Simulation summary

Sr2Au3AlGe4 (P-4m2), +1.6% uniaxial strain along [001], other dimensions held by GGA-PBEsol -> density of states within about 0.2 eV of the Fermi energy 0.307 states/eV per atom, E(ε) − E(0) 1.759 meV per atom, uniaxial stress (tension positive) 1.830 GPa
W2Zr2S5Se3 (P3m1) by optB88-vdW -> calculated band gap 0.0 eV